DFT results

## Sr<sub>3</sub>La<sub>2</sub>O<sub>6</sub> [I4/mmm]
r2SCAN+D3(BJ)-ATM results
remark: doubtful: it includes the strain energy of another functional's geometry
ΔE<sub>f</sub>: -3.0 eV/atom

## Y<sub>2</sub>ZrP<sub>3</sub> [I4/mmm]
rev-vdW-DF2 results
near-Fermi-level density of states (DOS, window half-width ≈ 0.2 eV): 0.266 states/eV per atom

## WCu<sub>2</sub> [I4/mmm]
RPA@r2SCAN results
ΔE<sub>f</sub>: 0.3 eV/atom

## In2Al3As5 [R3m]
hybrid DFT (HSE06) results
calculated smallest valence-to-conduction band gap at the same k-point: 1.524 eV